At the ωB97X-D3(BJ) level, the gas-phase oxidative addition of HI to Co(CO)3 to form CoHI(CO)3 shows an atomic charge of Co in the first reactant from Hirshfeld population analysis of 0.06 e, an internuclear distance of the reacting I–H bond in the second reactant of 1.61 Å, a Mayer bond order of the reacting I-H bond in the second reactant of 0.99 and a Hirshfeld (stockholder) charge of iodine in the second reactant of -0.06 e.